Calculated properties

Hf3VTe8 [No. 166] | rev-vdW-DF2 | cell parameter a 7.656 Å | unit-cell edge length c 20.85 Å | volumetric mass density 7.564 g/cm^3 | average nearest-neighbor distance ⟨d_NN⟩ 2.806 Å | mean interlayer spacing ⟨d⟩ 6.951 Å
Al3PO7 [No. 160] | r²SCAN | cell parameter a 7.693 Å | unit-cell edge length c 6.501 Å
tetragonal copper cadmium germanium selenide, Ru-for-Ge substitution, on 1 of 4 sublattice sites | r²SCAN | cell parameter a 5.769 Å | unit-cell edge length c 11.02 Å | average nearest-neighbor distance at the 4-coordinate dopant site 2.365 Å | per-atom volume change ΔV/V_0 -0.678 %
Ca3FeN3 [Cmcm] | GGA-PBEsol | cell parameter a 8.331 Å | cell length b 9.941 Å | unit-cell edge length c 4.955 Å | volumetric mass density 3.531 g/cm^3 | average nearest-neighbor distance ⟨d_NN⟩ 2.014 Å | minimum nearest-neighbour distance 1.759 Å
YPd2Zn5 [No. 12] | GGA-PBEsol | cell parameter a 10.46 Å | cell length b 7.377 Å | unit-cell edge length c 3.671 Å | volumetric mass density 7.871 g/cm^3 | average nearest-neighbor distance ⟨d_NN⟩ 2.561 Å | mean separation ⟨d⟩ between palladium and its 7 closest neighbors 2.558 Å
Pt2AgSe4 [No. 141], Sb-for-Pt substitution, on 1 of 8 sublattice sites | r²SCAN | cell parameter a 7.714 Å | unit-cell edge length c 10.79 Å | average nearest-neighbor distance at the 6-coordinate dopant site 2.825 Å | per-atom volume change ΔV/V_0 2.870 %
ordered Ge0.375Si0.625 [No. 121], Ga-for-Ge substitution (site 1 of 2), on 1 of 12 sublattice sites | r²SCAN | cell parameter a 5.510 Å | unit-cell edge length c 11.09 Å | average nearest-neighbor distance at the 4-coordinate dopant site 2.398 Å | per-atom volume change ΔV/V_0 0.120 %
Ru2PtNiAl4 [Pmm2] | r²SCAN | cell parameter a 3.089 Å | cell length b 4.111 Å | unit-cell edge length c 8.276 Å | volumetric mass density 8.909 g/cm^3 | average nearest-neighbor distance ⟨d_NN⟩ 2.533 Å | mean separation ⟨d⟩ between platinum and its 14 closest neighbors 2.753 Å
ordered GaP0.25As0.75 [No. 6] | GGA-PBEsol | cell parameter a 6.861 Å | cell length b 3.963 Å | unit-cell edge length c 13.14 Å
KRuO4 [I41/a], Cs substituting for K, 1 in 4 | r²SCAN | cell parameter a 5.759 Å | unit-cell edge length c 12.94 Å | average nearest-neighbor distance at the 8-coordinate dopant site 2.997 Å | per-atom volume change ΔV/V_0 6.804 %
HfSHBr [No. 160] | HSE06+D3 | cell parameter a 3.496 Å | unit-cell edge length c 20.07 Å | volumetric mass density 6.835 g/cm^3 | average nearest-neighbor distance ⟨d_NN⟩ 2.320 Å | mean separation ⟨d⟩ between sulfur and its 6 closest neighbors 2.582 Å
rock-salt lead telluride | r²SCAN | cell parameter a 6.536 Å | volumetric mass density 7.965 g/cm^3 | average nearest-neighbor distance ⟨d_NN⟩ 3.268 Å | minimum nearest-neighbour distance 3.268 Å; vs lab value: a = 6.45 Å (286 K), density 8.219 g/cm³ (NaCl-type)
MnPtSe4 [No. 12] | r²SCAN+rVV10 (remark: not the ground state) | cell parameter a 12.69 Å | cell length b 3.662 Å | unit-cell edge length c 6.301 Å | volumetric mass density 7.384 g/cm^3 | average nearest-neighbor distance ⟨d_NN⟩ 2.501 Å | angle between the a and c axes of the conventional cell 119.6 °
Ta5W4Pt [P4/mmm] | r²SCAN | cell parameter a 3.251 Å | unit-cell edge length c 15.91 Å | volumetric mass density 18.13 g/cm^3 | average nearest-neighbor distance ⟨d_NN⟩ 2.781 Å | minimum nearest-neighbour distance 2.746 Å
nickel tantalate (NiTa2O6) [No. 136], Ag-for-Ni substitution, on 1 of 4 sublattice sites | r²SCAN | cell parameter a 4.750 Å | unit-cell edge length c 9.198 Å | average nearest-neighbor distance at the 6-coordinate dopant site 2.235 Å | per-atom volume change ΔV/V_0 2.231 %
ordered WS1.75Te0.25 [No. 6], Br-for-S substitution (site 6 of 7), on 1 of 28 sublattice sites | r²SCAN+D3(BJ) | cell parameter a 5.554 Å | cell length b 3.219 Å | unit-cell edge length c 12.80 Å | average nearest-neighbor distance at the 3-coordinate dopant site 2.636 Å | per-atom volume change ΔV/V_0 0.596 %
YSi2 [P6/mmm], Na substituting for Si, 4.17% Na | r²SCAN | cell parameter a 4.117 Å | unit-cell edge length c 3.968 Å | average nearest-neighbor distance at the 3-coordinate dopant site 2.549 Å | per-atom volume change ΔV/V_0 1.437 %
orthorhombic silver aluminate, vanadium-for-Ag substitution, on 1 of 8 sublattice sites | r²SCAN | cell parameter a 5.361 Å | cell length b 7.013 Å | unit-cell edge length c 5.377 Å | average nearest-neighbor distance at the 4-coordinate dopant site 2.200 Å | per-atom volume change ΔV/V_0 -0.762 %
Sr2Cu4GeP3 [No. 115], Sb-for-P substitution (4-fold site), on 1 of 12 sublattice sites | r²SCAN | cell parameter a 4.160 Å | unit-cell edge length c 10.06 Å | average nearest-neighbor distance at the 4-coordinate dopant site 2.637 Å | per-atom volume change ΔV/V_0 1.940 %
Ba2GeTe2F2 [No. 115] | r²SCAN | cell parameter a 4.500 Å | unit-cell edge length c 10.15 Å
PdNb2Se6 [No. 12] | r²SCAN+D3(BJ) | cell parameter a 12.53 Å | cell length b 3.382 Å | unit-cell edge length c 10.44 Å
AlB2-type vanadium diboride, Al-for-vanadium substitution, on 1 of 8 sublattice sites | r²SCAN | cell parameter a 2.982 Å | unit-cell edge length c 3.046 Å | average nearest-neighbor distance at the 12-coordinate dopant site 2.298 Å | per-atom volume change ΔV/V_0 0.651 %
CuBC4N4 [P-43m], P substituting for N, 1 in 16 | r²SCAN | cell parameter a 5.434 Å | average distance from the dopant site to its nearest neighbor 1.536 Å | per-atom volume change ΔV/V_0 2.691 %
In7As5Sb2 [No. 12] | GGA-PBEsol | cell parameter a 7.021 Å | cell length b 28.84 Å | unit-cell edge length c 4.042 Å